A15 Nb3Ge [Pm-3n], Fe substituting for Nb, 1 in 24 | PBEsol | density of states within about 0.4 eV of the Fermi level 1.001 states/eV per atom
monoclinic Y₅SbSe₄ [C2/m], P dopant on a Se site (site 2 of 2), sublattice concentration 1/20 | LDA | density of states within about 0.4 eV of the Fermi level 0.467 states/eV per atom
tetragonal CuAg₄ [P4/mmm] | LDA | density of states within about 0.4 eV of the Fermi level 0.278 states/eV per atom
trigonal GaMnVC [P3̄m1] | WC | density of states within about 0.4 eV of the Fermi level 0.522 states/eV per atom | spin polarisation near the Fermi level -17.11 % | largest spin moment on one atom 2.264 μB
cubic InZnLaCa [F4̄3m], Cd dopant on an In site, sublattice concentration 1/8 | r2SCAN | density of states within about 0.4 eV of the Fermi level 0.537 states/eV per atom
trigonal V₃TiC₂Ge₂ [P3m1], Al dopant on a Ge site (6-fold site), sublattice concentration 1/8 | r2SCAN-L | density of states within about 0.4 eV of the Fermi level 0.620 states/eV per atom
monoclinic PdTa₂Se₆ [C2/m], P dopant on a Se site (site 2 of 3), sublattice concentration 1/18 | rev-vdW-DF2 | density of states within about 0.4 eV of the Fermi level 0.262 states/eV per atom
tetragonal Co₂Fe₉Mn [P4/mmm], Cr dopant on a Fe site (site 4 of 4), sublattice concentration 1/18 | r2SCAN (remark: doubtful) | density of states within about 0.4 eV of the Fermi level 0.569 states/eV per atom | spin polarisation near the Fermi level -13.45 % | net spin moment of the cell 52.88 μB | largest spin moment on one atom 2.747 μB
LaPd4Al [Cmmm], neutral La vacancy, 36-atom cell | TM | density of states within about 0.4 eV of the Fermi level 0.383 states/eV per atom
orthorhombic WV₆Ge [Amm2], neutral Ge-on-vanadium antisite (site 1 of 4), 32-atom host supercell | AM05 | density of states within about 0.4 eV of the Fermi level 0.870 states/eV per atom
Ba2SrAlO [P4/mmm] | r2SCAN | density of states within about 0.4 eV of the Fermi level 0.642 states/eV per atom
tetragonal Ga₁₁Ti₅ [P4mm], Nb dopant on a Ti site (site 5 of 5), 10% Nb doping | HISS | density of states within about 0.4 eV of the Fermi level 0.229 states/eV per atom
orthorhombic Al₅Ag₄Ca₂ [Fmmm], Cd dopant on an Al site (site 3 of 3), sublattice concentration 1/15 | HSE12s | density of states within about 0.4 eV of the Fermi level 0.282 states/eV per atom
monoclinic Nb₄Ta₄ZrHf₃ [Cm] | PBEsol | density of states within about 0.4 eV of the Fermi level 1.285 states/eV per atom | energy of mixing from HfTaNb and ZrTaNb in the P3m1 structure 0.062 meV/atom
cubic perovskite strontium ferrate(IV) | HISS | density of states within about 0.4 eV of the Fermi level 0.074 states/eV per atom | spin polarisation near the Fermi level 99.98 % | shear modulus (Hill average) 111.3 GPa | Young's modulus (Hill average) 275.9 GPa | elastic constant C11 302.2 GPa | elastic constant C12 113.9 GPa
tetragonal Pt₂MnZr [I4/mmm], neutral Mn vacancy, 32-atom host supercell | r2SCAN | density of states within about 0.4 eV of the Fermi level 0.526 states/eV per atom | spin polarisation near the Fermi level -28.15 % | net spin moment of the cell 29.55 μB | largest spin moment on one atom 4.273 μB
ScPt3Al2 [P63/mmc], neutral Sc vacancy, 48-atom cell | HSE06 | density of states within about 0.4 eV of the Fermi level 0.237 states/eV per atom
cubic ZnIr₂Zr [Fm3̄m], Au dopant on an Ir site, sublattice concentration 1/16 | PBEsol | density of states within about 0.4 eV of the Fermi level 0.355 states/eV per atom
monoclinic ZnCu₂GeSTe₃ [Cm] | r2SCAN | density of states within about 0.4 eV of the Fermi level 0.109 states/eV per atom
Nb [Im-3m] | PBEsol | density of states within about 0.4 eV of the Fermi level 1.406 states/eV per atom
hexagonal InZr₄C₂Se [P6̄m2], neutral In vacancy, 32-atom host supercell | HSE06 | density of states within about 0.4 eV of the Fermi level 0.259 states/eV per atom
tetragonal Nb₅Te₄ [I4/m] | PBEsol+SOC | density of states within about 0.4 eV of the Fermi level 0.619 states/eV per atom
rhombohedral LaVO₃ (lanthanum vanadium trioxide) [R3̄c], neutral vanadium-on-La antisite, 30-atom host supercell | r2SCAN (remark: not the ground state) | density of states within about 0.4 eV of the Fermi level 0.428 states/eV per atom | spin polarisation near the Fermi level 99.99 % | net spin moment of the cell 14 μB | largest spin moment on one atom 2.148 μB
PdNi5 [P-3m1], Pt substituting for Ni (site 3 of 3), 20% Pt | LDA (VWN) | density of states within about 0.4 eV of the Fermi level 1.559 states/eV per atom | spin polarisation near the Fermi level -53.06 % | net spin moment of the cell 3.095 μB | largest spin moment on one atom 0.733 μB